Crystal  System  Functional  Remark  Barrier height [eV]  Reverse barrier from the adsorbed products [eV]
GaN(0001)-(2×2):H with N adatoms  reaction H* + H* → H2(g) (recombinative desorption) at an adatom and the nearest rest atom (N-H and Ga-H), in-plane supercell area 1.05 nm²  RPBE//r2SCAN+rVV10  r2SCAN+rVV10 missed its lab check on barriers  2.88  0.31